orthorhombic Au₄Pd₃ (Immm, No. 71) by PBEsol => transverse elastic wave velocity in the polycrystal 1.727 km s⁻¹, θD from the mean sound velocity 230.8 K
Ca3Cd4 (Immm) by PBEsol => transverse elastic wave velocity in the polycrystal 1.821 km s⁻¹, θD from the mean sound velocity 201.9 K
monoclinic Sr₆TeS₄Se (C2/m, No. 12) by MACE-MPA-0 (machine-learned potential) => transverse elastic wave velocity in the polycrystal 2.657 km s⁻¹, θD from the mean sound velocity 281.6 K
monoclinic Sr₃YPd₄ (Cm, No. 8) by PET-MAD-S 1.6 (machine-learned potential) => transverse elastic wave velocity in the polycrystal 1.732 km s⁻¹, θD from the mean sound velocity 196.0 K
orthorhombic Ag₂SiS₃ (Cmc2₁, No. 36) by LDA => transverse elastic wave velocity in the polycrystal 2.016 km s⁻¹, θD from the mean sound velocity 249.9 K
Ta4Ru2NiPdSn4 (I-4) by r²SCAN => transverse elastic wave velocity in the polycrystal 2.582 km s⁻¹, θD from the mean sound velocity 321.0 K
tetragonal BaSrMgS₂I₂ (I4mm, No. 107) by r²SCAN => transverse elastic wave velocity in the polycrystal 2.116 km s⁻¹, θD from the mean sound velocity 223.2 K
tetragonal Ca₄BiSb₃Se₈F₄ (I4mm, No. 107) by SevenNet-l3i5+D3(BJ) (machine-learned potential) => transverse elastic wave velocity in the polycrystal 1.914 km s⁻¹, θD from the mean sound velocity 226.9 K
HfSnS4 (Imma) by PET-MAD-S 1.6 (machine-learned potential) => transverse elastic wave velocity in the polycrystal 2.350 km s⁻¹, θD from the mean sound velocity 271.1 K
orthorhombic Ti₃CoIr₂Rh₃Al₃ (Imm2, No. 44) by r²SCAN => transverse elastic wave velocity in the polycrystal 3.364 km s⁻¹, θD from the mean sound velocity 465.6 K
Sc4TeS3Se (P-1) by MACE-MPA-0 (machine-learned potential) => transverse elastic wave velocity in the polycrystal 3.095 km s⁻¹, θD from the mean sound velocity 366.5 K
Bi7SbP6Se2 (Cm) by PET-OMat-S (machine-learned potential) => transverse elastic wave velocity in the polycrystal 1.524 km s⁻¹, θD from the mean sound velocity 169.0 K
orthorhombic In₄Nb₂VPO₁₆ (Imm2, No. 44) by PET-MAD-S 1.6+D3(BJ) (machine-learned potential) => transverse elastic wave velocity in the polycrystal 2.826 km s⁻¹, θD from the mean sound velocity 393.4 K
Y3LuS4Te2 (C2) by r²SCAN => transverse elastic wave velocity in the polycrystal 2.365 km s⁻¹, θD from the mean sound velocity 253.3 K
tetragonal HfTiIrAl₈ (I4/mmm, No. 139) by PET-OMat-S (machine-learned potential) => transverse elastic wave velocity in the polycrystal 3.344 km s⁻¹, θD from the mean sound velocity 433.0 K
orthorhombic ordered CsAu₂As₀.₅P₀.₅ (Amm2, No. 38) by MACE-MPA-0+D3(BJ) (machine-learned potential) => transverse elastic wave velocity in the polycrystal 1.082 km s⁻¹, θD from the mean sound velocity 113.4 K